TaNbW2 (space group Fm-3m) by hybrid DFT (HSE06) => average DOS within approximately ±0.2 eV of the Fermi level 0.649 states/eV per atom, average Fermi velocity 7.515 10⁵ m/s
TiCo2Al2 (space group I4mm), (110)-oriented surface, 11.9 Å thick by DFT (PBEsol) => average DOS within approximately ±0.2 eV of the Fermi level 0.786 states/eV per atom
Sn6AsTe3S2 (space group C2/m), (010)-oriented surface, 19.1 Å thick by DFT (PBEsol) => average DOS within approximately ±0.2 eV of the Fermi level 0.313 states/eV per atom
PdAl3 (space group Pnma), (100)-oriented surface, 10.1 Å thick by hybrid DFT (HSE06) (remark: doubtful: the cells may differ in a second way, such as a distortion that only some of them made, so their differences needn't come from the stated change) => average DOS within approximately ±0.2 eV of the Fermi level 0.287 states/eV per atom
HfAuAl (space group P63/mmc), (11-20)-oriented surface, 4.4 Å thick by DFT (r2SCAN) => average DOS within approximately ±0.2 eV of the Fermi level 0.694 states/eV per atom
Fe2Co2Ge (space group R-3m), (0001) surface, 4.1 Å film by DFT (PBEsol) => average DOS within approximately ±0.2 eV of the Fermi level 0.659 states/eV per atom, spin polarisation in the vicinity of the Fermi level 7.76 %, largest on-site spin moment 2.910 Bohr magnetons
Ca2MgIn6, (10-10) thin film, thickness t ≈ 11 Å (ordered-cell indices), Ga substitution at the outermost In sites by DFT (LDA) => average DOS within approximately ±0.2 eV of the Fermi level 0.406 states/eV per atom
Ru2NiCuAl4 (space group I4mm), (100)-oriented surface, 4.0 Å thick by hybrid DFT (HSE06) => average DOS within approximately ±0.2 eV of the Fermi level 0.433 states/eV per atom
MnNiCu2 (space group I-4m2) by hybrid DFT (HSE06) => average DOS within approximately ±0.2 eV of the Fermi level 0.247 states/eV per atom, spin polarisation in the vicinity of the Fermi level -7.91 %, largest on-site spin moment 4.141 Bohr magnetons
V2Se (space group P4/nmm) by TM => average DOS within approximately ±0.2 eV of the Fermi level 0.838 states/eV per atom
Ni3Fe (space group P63/mmc), (0001) surface, 8.0 Å film by LDA (VWN) => average DOS within approximately ±0.2 eV of the Fermi level 0.983 states/eV per atom, spin polarisation in the vicinity of the Fermi level -65.24 %, largest on-site spin moment 2.868 Bohr magnetons
Mg2Sc3Pd4 (space group P-3m1), (0001) surface, 8.7 Å film by DFT (r2SCAN) => average DOS within approximately ±0.2 eV of the Fermi level 0.663 states/eV per atom
MnSn (space group P6/mmm), (10-10) surface, 16.9 Å film by DFT (PBEsol) => average DOS within approximately ±0.2 eV of the Fermi level 0.659 states/eV per atom, spin polarisation in the vicinity of the Fermi level -15.18 %, largest on-site spin moment 2.555 Bohr magnetons
Ba2Ca7 (space group P-31m) by OFR2 => average DOS within approximately ±0.2 eV of the Fermi level 1.335 states/eV per atom
La3CSb (space group P63/mmc), (10-10) surface, 6.0 Å film by hybrid DFT (HSE06) => average DOS within approximately ±0.2 eV of the Fermi level 0.778 states/eV per atom
CaZr4Zn5 (space group P4/mmm), (101)-oriented surface, 9.9 Å thick by GAM => average DOS within approximately ±0.2 eV of the Fermi level 1.026 states/eV per atom
ThPt2 (space group I4/mmm) by SOGGA => average DOS within approximately ±0.2 eV of the Fermi level 0.322 states/eV per atom
Sr2Cu3Al6, (10-10) thin film, ~13 Å thick, indexed on the ordered crystal's axes by DFT (LDA) => average DOS within approximately ±0.2 eV of the Fermi level 0.383 states/eV per atom
hafnium digermanide, (100) thin film, approximately 8 Å thick by optB88-vdW => average DOS within approximately ±0.2 eV of the Fermi level 0.680 states/eV per atom
Y2FeC2 (space group C2/m) by DFT (r2SCAN) => average DOS within approximately ±0.2 eV of the Fermi level 0.444 states/eV per atom, spin polarisation in the vicinity of the Fermi level -35.45 %, largest on-site spin moment 1.900 Bohr magnetons
Cu3Al (space group P3m1), (11-20)-oriented surface, 6.6 Å thick by HISS => average DOS within approximately ±0.2 eV of the Fermi level 0.166 states/eV per atom
HfNbS2Te2 (space group P2/m), two-dimensional crystal, 1L nanosheet by rVV10 => average DOS within approximately ±0.2 eV of the Fermi level 0.633 states/eV per atom
CaNiRuGe2 (space group I-4m2) by DFT (PBEsol) => average DOS within approximately ±0.2 eV of the Fermi level 0.380 states/eV per atom, arithmetic mean of the Voigt and Reuss shear moduli 61.60 GPa, polycrystalline Young's modulus (Hill) 155.9 GPa, second-order elastic constant C11 187.3 GPa, second-order elastic constant C12 81.59 GPa, second-order elastic constant C13 73.62 GPa
Cr4Fe (space group C2/m) by DFT (PBEsol) => average DOS within approximately ±0.2 eV of the Fermi level 0.939 states/eV per atom, spin polarisation in the vicinity of the Fermi level 15.32 %, arithmetic mean of the Voigt and Reuss shear moduli 126.0 GPa, polycrystalline Young's modulus (Hill) 326.4 GPa, largest on-site spin moment 1.605 Bohr magnetons, Poisson's ratio from the Hill-averaged bulk and shear moduli 0.295
Rh2PdSn (space group I4/mmm) by DFT (r2SCAN) => average DOS within approximately ±0.2 eV of the Fermi level 1.253 states/eV per atom, average Fermi velocity 2.732 10⁵ m/s
Zr3Au2Zn4, (001) thin film, thickness ≈ 14 Å, indexed as {10-11} in the underlying hexagonal cell, Hg substituted for the outermost Zn by DFT (r2SCAN) => average DOS within approximately ±0.2 eV of the Fermi level 0.559 states/eV per atom
Ag4Zn5 (space group I4/mmm), (100)-oriented surface, 16.5 Å thick by hybrid DFT (HSE06) => average DOS within approximately ±0.2 eV of the Fermi level 0.260 states/eV per atom
YPdAuAg (space group I-4m2), (100)-oriented surface, 8.3 Å thick by DFT (r2SCAN) => average DOS within approximately ±0.2 eV of the Fermi level 0.578 states/eV per atom
HoFe2B2 (space group I4/mmm) by PBEsol+SOC => average DOS within approximately ±0.2 eV of the Fermi level 1.227 states/eV per atom, largest on-site spin moment 3.534 Bohr magnetons, maximum absolute site-resolved orbital moment m_orb 3.676 Bohr magnetons
Mg3ZnAl3Ge2 (space group P-62m), (10-10) surface, 11.7 Å film by hybrid DFT (HSE06) (remark: doubtful) => average DOS within approximately ±0.2 eV of the Fermi level 0.227 states/eV per atom
Ba2Ag (space group Pnma), (010)-oriented surface, 4.8 Å thick by DFT (r2SCAN) => average DOS within approximately ±0.2 eV of the Fermi level 0.884 states/eV per atom
Hf4Se, (100) thin film, approximately 8 Å thick by WC => average DOS within approximately ±0.2 eV of the Fermi level 1.201 states/eV per atom